Task: estimate the r2SCAN result for Ba1 F6 Hg1 Pd1 (C2, monoclinic).
Answer: electron effective mass at 15° from the normal to the bc plane 1.8 m₀, effective electron mass at 15° to the c direction 2.3 m₀ and electron m* (∥ b) 3.0 m₀

Task: estimate the HSE06 result for Cr1 Li1 S4 U1 (Imma, orthorhombic).
Answer: calculated electronic band gap 1.34 eV

Task: estimate the r2SCAN+rVV10 result for C14H18CuMo4N10O13 (P-1, triclinic).
Answer: depth of the other spin channel's band edge below the valence band maximum 0.05 eV and E_CBM(opposite spin) − E_CBM 0.61 eV

Q: What does r2SCAN give for ScTiAg4Al2 (P4/mmm)?
A: The interband imaginary permittivity ε″ at 3 eV is 17 and the interband imaginary permittivity ε″ at 5 eV is 8.4.

Q: What does r2SCAN shifted to the HSE06 gap give for Al1 Bi1 O6 Te1 (P312, trigonal)?
A: The n(E ⊥ c) at 589 nm is 2.11 and the refractive index for 589 nm light polarised parallel to the c-axis is 2.12.

Task: estimate the r2SCAN result for Co1 Mg1 Si1 (Pnma, orthorhombic).
Answer: bulk elastic modulus 128 GPa

Q: What does r2SCAN+rVV10 give for FrTaCl6 (C2/c)?
A: The electron effective mass m* is 4.00 m₀.

Q: What does r2SCAN+U give for O7 V3 Zn1 (Pnma, orthorhombic)?
A: The magnetisation μ_0M is 0.26 T.

Q: What does r2SCAN give for O4 Pt1 Sn1 (P2/m, monoclinic)?
A: The single-crystal elastic constant C11 is 228 GPa, the single-crystal elastic constant C12 is 123 GPa, the single-crystal elastic constant C13 is 216 GPa, the single-crystal elastic constant C22 is 497 GPa, the single-crystal elastic constant C23 is 158 GPa and the single-crystal elastic constant C33 is 284 GPa.

Task: estimate the r2SCAN result for P2 Sb1 Sc6 Se3 (C2/m, monoclinic).
Answer: single-crystal elastic constant C11 169 GPa, single-crystal elastic constant C12 36.9 GPa, single-crystal elastic constant C13 41.3 GPa, single-crystal elastic constant C22 159 GPa, single-crystal elastic constant C23 63.1 GPa and single-crystal elastic constant C33 152 GPa

Task: estimate the r2SCAN result for Au3 Mg2 Sn1 Y3 (Amm2, orthorhombic).
Answer: Y 4d orbital occupancy per atom 2.2, occupied Y 4d band center relative to the Fermi level -2.19 eV, Au 5d orbital occupancy per atom 9.6, occupied Au 5d band center relative to the Fermi level -5.12 eV, Sn 5s orbital occupancy per atom 1.5 and occupied Sn 5s band center relative to the Fermi level -7.54 eV

Q: What does r2SCAN+rVV10 give for Ba3 Sb4 Sc2 (C2/m, monoclinic)?
A: The Ba 5p orbital occupancy per atom is 6.0, the normalized first moment of the occupied Ba 5p projected density of states about the VBM is -14.01 eV, the Sc 3d orbital occupancy per atom is 1.7, the normalized first moment of the occupied Sc 3d projected density of states about the VBM is -1.99 eV, the Sb 5s orbital occupancy per atom is 1.7 and the normalized first moment of the occupied Sb 5s projected density of states about the VBM is -8.89 eV.